Calculated properties

bare Ru(0001), surface Ru atom (bonded to H and 9 Ru; level with the adsorbate-free surface's top heavy atom; one of 4 alike) beside reacted H2 (split into 2 × H (on Ru)), coverage 0.99 per nm² by r²SCAN+rVV10 (remark: other products may be lower) → bond distance R(Ru–H) 1.88 Å, shortest Ru–Ru bond length 2.59 Å, longest Ru–Ru bond length 2.73 Å